DFT results

According to AM05, Pt substituting for Zn in ZnO (space group F-43m) (1 in 16) (remark: doubtful) has a net spin moment of the cell of 2.031 μB.
At the AM05 level, a neutral Va_{Hg} center (site 2 of 3) in Cd2Hg3ZnSe6 (space group P3m1) (36-atom supercell) (remark: doubtful: the moment doesn't fit the electron count, so bands are partly filled on this k-mesh) shows a net spin moment of the cell of 0.599 μB and a largest spin moment on one atom of 0.109 μB.
According to TASK, Fe substituting for B in chalcopyrite CuBSe2 (space group I-42d) (1 in 10) has a net spin moment of the cell of 4.975 μB and a largest spin moment on one atom of 3.672 μB.
According to RS-DDH, P substituting for O in Mg3ZnO4 (space group P-43m) (1 in 16) has a net spin moment of the cell of 1 μB.
At the PBEsol level, substitutional vanadium on the Co site in Li2Co3NbO8 (space group P63mc) (site fraction 1/6) shows a net spin moment of the cell of 1.999 μB and a largest spin moment on one atom of 1.035 μB.
According to PBEsol, a Sc_{Li} center in ferroelectric LiTaO3 (space group R3c) (site fraction 1/8) (remark: doubtful) has a net spin moment of the cell of 0.194 μB and a largest spin moment on one atom of 0.021 μB.
At the r2SCAN level, a neutral Va_{Al} center (site 3 of 6) in GaAl6P4As3 (space group R3m) (42-atom supercell) shows a net spin moment of the cell of 3 μB and a largest spin moment on one atom of 0.403 μB.
At the r2SCAN level, Se substituting for Cl in ThNCl (space group P4/nmm) (1 in 16) shows a net spin moment of the cell of 1 μB and a largest spin moment on one atom of 0.177 μB.
According to PBEsol, a Bi_{Sn} center in TiSn3S7Se (space group R3m) (site fraction 1/6) (remark: doubtful) has a net spin moment of the cell of 0.465 μB and a largest spin moment on one atom of 0.032 μB.
At the PBEsol level, Nb substituting for W in a sheet of WO2F2 (25% Nb) (remark: doubtful: the moment doesn't fit the electron count, so bands are partly filled on this k-mesh) shows a net spin moment of the cell of 1.125 μB and a largest spin moment on one atom of 0.391 μB.
At the PBEsol level, Bi substituting for Mn in MnAl (space group Pm-3m) (1 in 16) (remark: doubtful) shows a net spin moment of the cell of 25.25 μB.
According to PBEsol, a N_{O} center (site 1 of 3) in WO3 (space group Pbcm) (site fraction 1/24) has a net spin moment of the cell of 1 μB and a largest spin moment on one atom of 0.517 μB.
At the PBEsol+SOC level, a Se_{N} center in CuBC4N4 (space group P-43m) (Se doping level: 25%) shows a net spin moment of the cell of 1 μB, a largest spin moment on one atom of 0.313 μB and a largest orbital moment on one atom, in size of 0.109 μB.
At the PBEsol level, a N_{O} center (site 2 of 3) in TeO2 (space group Ima2) (site fraction 1/32) shows a net spin moment of the cell of 1 μB and a largest spin moment on one atom of 0.196 μB.
According to rSCAN, a neutral Va_{S} center in BaS (space group R-3m) (+0.8% biaxial strain in the (111) plane, 32-atom supercell) (remark: doubtful: the moment doesn't fit the electron count, so bands are partly filled on this k-mesh) has a net spin moment of the cell of 0.750 μB and a largest spin moment on one atom of 0.015 μB.
At the r2SCAN+rVV10 level, a Re_{Os} center in Y4OsBr4 (space group C2/c) (site fraction 1/4) (remark: doubtful) shows a net spin moment of the cell of 0.334 μB and a largest spin moment on one atom of 0.015 μB.
According to PBEsol, an O_{Br} center in RbAgH2Br4 (space group I222) (site fraction 1/16) has a net spin moment of the cell of 1 μB and a largest spin moment on one atom of 0.292 μB.
At the LDA level, a Cu_{Zn} center (site 2 of 2) in HZn2BO4 (space group P21) (site fraction 1/8) shows a net spin moment of the cell of 1 μB and a largest spin moment on one atom of 0.580 μB.
According to r2SCAN+D3(BJ)-ATM, an As_{S} center (4-fold site) in CaBiS2Br (space group C2/m) (site fraction 1/12) has a net spin moment of the cell of 1 μB and a largest spin moment on one atom of 0.537 μB.
At the mTASK level, a neutral Cl vacancy (6-fold site) in Rb2NaIrCl6 (space group I4/m) (30-atom cell) shows a net spin moment of the cell of 1.011 μB and a largest spin moment on one atom of 0.702 μB.
According to vdW-DF-C09, a Mn_{Ir} center in NaBaIrH6 (space group F-43m) (site fraction 1/4) has a net spin moment of the cell of 2 μB and a largest spin moment on one atom of 1.892 μB.
At the rev-vdW-DF2 level, a Mg_{Al} center (site 3 of 3) in In2Ga2Al3N7 (space group Cm) (site fraction 1/6) (remark: doubtful: the moment doesn't fit the electron count, so bands are partly filled on this k-mesh) shows a net spin moment of the cell of 0.605 μB and a largest spin moment on one atom of 0.089 μB.
At the r2SCAN+D3(BJ) level, a neutral Li interstitial in RbNaIrF6 (space group P312) (27-atom cell) shows a net spin moment of the cell of 2 μB and a largest spin moment on one atom of 0.404 μB.
At the AM05 level, a Re_{Ag} center in chalcopyrite AgInSe2 (space group I-42d) (site fraction 1/10) (remark: doubtful) shows a net spin moment of the cell of 0.248 μB and a largest spin moment on one atom of 0.111 μB.